First-principles data

formula  symmetry  case  functional  remark  result  lab value
Y3Ni6Zn5  Immm  u: 2.4, j: 0.93, double counting: fixed, bands: r2scan, kelvin: 600  r2SCAN+DMFT at 600 K with U = 2.4 eV, J = 0.93 eV and a fixed double counting  -  magnetic ions' share of the states at the poorer edge of the gap by DMFT, taken as 0 if there is no gap or a wide band sets it 0.00 %  -
Al2VTe4  P-3m1  -  DFT-HSE06  -  calculated band gap 1.26 eV  -
rock-salt ScSe  Fm-3m  -  r2SCAN+rVV10  -  bulk modulus 92 GPa  -
La3GdO  Pm-3m  -  DFT-r2SCAN  -  bulk modulus 48 GPa  -
Cs2Ba2O3  P21/c  -  diffusion Monte Carlo on cohesion (with LDA's fixed nodes)  -  cohesive energy by diffusion Monte Carlo 3.85 eV per atom  -
Sc6Au5Cd  Cmmm  (100) surface  DFT-r2SCAN  -  surface energy 1.21 J/m²  -
rorisite (CaClF)  -  -  DFT-r2SCAN  -  bulk modulus 56 GPa  -
CaLa2H8  Immm  -  DFT-r2SCAN  -  formation energy -0.69 eV per atom  -
Mn7C3  Pnma  -  DFT-r2SCAN  -  formation energy 0.01 eV per atom  formation enthalpy = -112.2 kJ/mol, or -0.1163 eV/atom (298 K)
HfSbTe(010) surface  Immm  -  r2SCAN+rVV10  -  work function 4.76 eV  -
AlSiCN  P3m1  (10-10) surface  r2SCAN+rVV10  may be polar  surface energy 3.00 J/m²  -
Hf2Ti2C3(201) surface  C2/m  -  DFT-r2SCAN  -  work function 3.43 eV  -